Calculated properties

[r2SCAN on HSE06 geometries] baddeleyite (zirconium oxide), Mn-for-Zr substitution (Mn_Zr), charge 0, spin 3/2, about C1 symmetry, nucleus: Zr with 7 O at 2.06 to 2.28 Å, 3.3 Å from the atom with the most spin (remark: hardly checked against measurements for such a metal; the isotropic part is numerically unsure by about 3 MHz; the isotropic part lacks core polarization; in a test radical the isotropic part was over 25% off the all-electron value): isotropic ⁹¹Zr HFCC = -3.30 MHz